Simulation summary

| formula | symmetry | case | theory | remark | result |
|---|---|---|---|---|---|
| ordered Ge0.5Si0.5O2 | C2221 | iron substitutional on silicon (FeSi), 1-in-4 replacement | DFT (PBE) | - | net spin moment of the cell 4 μB; largest spin moment on one atom 3.197 μB |
| SnPb3Se4 | Pm-3m | - | DFT-LDA | - | formation energy -0.47 eV/atom |
| Y2PtZn | P4/mmm | (1 1 0) facet, d_slab = 5.0 Å | DFT (PBEsol) | - | density of states within about 0.2 eV of the Fermi level 0.933 states/eV per atom |
| CuAlCr4S8 | I-4m2 | - | DFT (PBE) | - | lattice constant a 7.045 Å; lattice constant c 9.965 Å |
| Li2O | Fm-3m | neutral lithium vacancy (VLi), 48-atom supercell | PW91 | doubtful | net spin moment of the cell 0.347 μB; largest spin moment on one atom 0.037 μB |
| Pt5ZnP | P4/mmm | neutral platinum self-interstitial (Pt_{i}), 28-atom supercell, referenced to the pure elements | DFT (PBE) | - | formation energy 3.52 eV |
| Ni2P | P31m | - | DFT (PBE) | - | density of states within about 0.4 eV of the Fermi level 0.557 states/eV per atom |
| Rb4PdPtC4 | C2/m | (0 1 0) facet, d_slab = 8.0 Å | HSE06@PBE | - | calculated band gap 1.62 eV |